Simulation summary

| Crystal | System | Functional | Remark | Dissociation energy at 0 K [eV] |
|---|---|---|---|---|
| gas-phase dissociation GeHMe2⁺ → GeHMe⁺ + CH3 | - | ωB97M-V//ωB97X-D3(BJ) | not checked against measurements | 3.73 |
| gas-phase dissociation IrCp(CO)(NH3)⁻ (in loosely held pieces) → Ir(CO)(NH3)⁻ + Cp | - | ωB97M-V//ωB97X-D3(BJ) | not checked against measurements | 3.02 |
| the gas-phase dissociation Hf(iPr)Cl3⁺ → Hf(iPr)Cl2⁺ (rearranged) + Cl | - | ωB97M-V//ωB97X-D3(BJ) | not checked against measurements | 3.44 |
| gas-phase dissociation BH2(vinyl)⁻ → BH2⁻ + C2H3 | - | ωB97M-V//ωB97X-D3(BJ) | not checked against measurements; a ground state's spin is unsure | 5.11 |
| gas-phase dissociation IrCp(CO)(SMe2)⁻ (in loosely held pieces) → Ir(CO)(SMe2) + Cp⁻ | - | ωB97M-V//ωB97X-D3(BJ) | not checked against measurements; the ion is at best metastable; a dipole-bound anion wouldn't show in this basis | 1.58 |
| gas-phase dissociation ZnMe(CF3)⁻ → ZnMe⁻ + CF3 | - | ωB97M-V//ωB97X-D3(BJ) | not checked against measurements | 2.63 |
| gas-phase dissociation Zr(CH2tBu)Cl3⁻ → Zr(CH2tBu)Cl2 + Cl⁻ | - | ωB97M-V//ωB97X-D3(BJ) | not checked against measurements | 2.82 |
| gas-phase dissociation Ga(iPr)3⁻ → Ga(iPr)2 + iPr⁻ | - | ωB97M-V//ωB97X-D3(BJ) | not checked against measurements | 3.17 |
| gas-phase dissociation SnMe3(NH2)⁻ → SnMe3 + NH2⁻ | - | ωB97M-V//ωB97X-D3(BJ) | not checked against measurements; the ion is at best metastable | 2.03 |
| gas-phase dissociation Si(vinyl)F2⁻ → Si(vinyl)F⁻ + F | - | ωB97M-V//ωB97X-D3(BJ) | not checked against measurements | 6.12 |
| the gas-phase dissociation Mo(MeCp)(CO)2(NO)⁻ → Mo(MeCp)(CO)2 + NO⁻ | - | ωB97M-V//ωB97X-D3(BJ) | not checked against measurements | 3.79 |
| gas-phase dissociation SiCl3(acac)⁺ (in loosely held pieces) → SiCl2(acac) + Cl⁺ | acac: acetylacetonato | ωB97M-V//ωB97X-D3(BJ) | not checked against measurements | 7.13 |